Simulation summary

Calculations on the reaction Mo(CH2CHCH2)Cp(CO)2(g) + 1/3 CH3OH(g) → Mo(s) + 8/3 CH2CCH2(g) + 1/3 HCHO(g) + 2 CO(g) with r2SCAN+rVV10//rev-vdW-DF2 (remark: this method missed its lab check, putting depositions too far uphill) yield an electronic contribution to the reaction energy of 6.35 eV, a Gibbs free energy change at 200 °C for gaseous reactants and products each at 1 bar of 3.04 eV, a Gibbs free energy change at 300 °C for gaseous reactants and products each at 1 bar of 2.43 eV and a Gibbs free energy change at 400 °C for gaseous reactants and products each at 1 bar of 1.83 eV.
Calculations on the etch step (*O)2(*SiH)SiH + H(g) → (*O)2SiH2 + *SiH• (H• breaking the Si-Si dimer bond; O inserted in two of its back bonds) on H-terminated Si(100)-(2×1), one H per dimer atom (1.18 nm² surface cell) with ωB97M-V//r2SCAN+rVV10 (remark: not checked against measurements) yield an energy change from the separated reactants to the product of -1.46 eV.
Calculations on N,N'-dimethyl-2,4-pentanediimine (enamine) adsorbed on α-cristobalite SiO2(101) with 4.9 single silanols per nm² (coverage 0.61 per nm², reacted: C7H15N2 (with H from the surface, unbound)) with HSE06-D3//r2SCAN+rVV10 (remark: the same calculation in r2SCAN+rVV10 missed its lab check; other products may be lower) yield an E<sub>ads</sub> for reactive adsorption from the gas phase (negative if exothermic) of -1.24 eV.
With optB88-vdW//rev-vdW-DF2, we obtain for the dissociation of Sc(CH<sub>3</sub>CH(CH<sub>2</sub>)CH<sub>3</sub>)Cl<sub>2</sub>* into ScCl<sub>2</sub>* and CH<sub>3</sub>CH(CH<sub>2</sub>)CH<sub>3</sub>* on Al/Sc-terminated Al<sub>3</sub>Sc(111) (remark: this method puts whole depositions too far uphill) a ΔE<sub>rxn</sub> (species adsorbed separately) of 0.19 eV.
With B2GP-PLYP-D3(BJ)//ωB97X-D3(BJ), we obtain for the gas-phase dissociative ionization e⁻ + Ir(chd) → Ir + chd⁺ + 2 e⁻ (chd: 1,3-cyclohexadiene) (remark: not checked against measurements; includes a large, rough spin-orbit shift) a thermochemical onset at 0 K of 10.58 eV.
Calculations on the gas-phase ion-pair formation e⁻ + Si(NSi2H6) → Si⁻ + NSi2H6⁺ (rearranged) + e⁻ with r2SCAN-D4//ωB97X-D3(BJ) (remark: not checked against measurements) yield a thermochemical onset at 0 K of 8.83 eV.
Calculations on a single Co adatom on one layer of pseudomorphic Ag on Ru(0001) with r2SCAN+rVV10 (remark: the added element's arrangement is assumed) yield a d<sub>min</sub>(adatom–Ag) at the lowest-energy adsorption site of 2.56 angstrom, a height h at the preferred adsorption site, above the top atom of the clean surface of 2.00 angstrom, a Bader charge in the most favourable adsorption site of 0.25 e, a size of the adatom's Hirshfeld spin moment at its lowest-energy binding site of 2.16 Bohr magnetons and a hcp−fcc hollow-site energy difference of 0.023 eV.
With r2SCAN+rVV10//PBE0-D3(BJ), we obtain for the gas-phase reaction Rh(cod)Cp → Rh(cyclo[CH2CH2CHCHCH2CHCHCH]) + CpH (cod: 1,5-cyclooctadiene) (remark: not checked against measurements; a ground state's spin is unsure) a 298 K enthalpy of reaction of 388.7 kJ mol⁻¹.
With PBE0-D3(BJ), we obtain for the gas-phase reaction Ge(OMe)2 → Ge(OMe) + OMe (remark: not checked against measurements) a bond strength as the dissociation enthalpy at T = 298 K of 365.9 kJ mol⁻¹ and a ΔrS(298 K, 1 bar) of 162 J/(mol K).
Calculations on the aqueous oxidation of the Si-Si bond of Si(SiH3)2(OH)-SiH3 (a cluster model of silicon) by H2O2 (2 further explicit waters, etchant at 1 mol/L, multistep oxidation) with ωB97M-V/SMD//B3LYP-D4 (remark: this method missed its lab check) yield a gas-phase electronic component of the free-energy barrier at 25 °C of 83.4 kJ mol⁻¹, an implicit solvation contribution to the free energy barrier at 25 °C of -27.8 kJ mol⁻¹, a ZPE contribution to ΔG‡ at 25 °C of -1.7 kJ mol⁻¹, a thermal enthalpy term in the activation free energy at 25 °C of -3.1 kJ mol⁻¹ and a -TΔS term in the Gibbs free energy barrier at 25 °C of 57.5 kJ mol⁻¹.
With TASK on r2SCAN geometries, we obtain for InAs (space group F-43m) doped with Zn to 1.1×10²¹ cm⁻³ (6.25% substitution of In) (periodically repeated neutral impurity, at the pure host's r2SCAN+rVV10 lattice constants, SOC not included) (remark: not checked against measurements) a v<sub>doped</sub>/v<sub>undoped</sub> (band velocity at the Fermi surface, supercell folding corrected) of 0.99, a spectral weight retained by the unfolded band at E<sub>F</sub> of 95 %, a Zn-projected weight of the band at E<sub>F</sub> of 3.2 % and a host band weight on the substitution site before doping (at the Fermi surface) of 1.6 %.
With LAK on r2SCAN geometries, we obtain for a Ga atom (bonded to 4 O; 3.99 Å from the defect) at interstitial H (charge +1; as a hydroxyl; nearest metals Zn at 2.4 Å, Zn at 2.5 Å, In at 2.6 Å, Ga at 2.9 Å and In at 3.0 Å) in amorphous InGaZnO<sub>4</sub> cooled from the melt at 3 K/ps (remark: such values missed their lab check; a learned potential made the glass; includes a lasting rearrangement of the glass) a ⁷¹Ga quadrupole coupling constant (C_Q) of 14.7 MHz.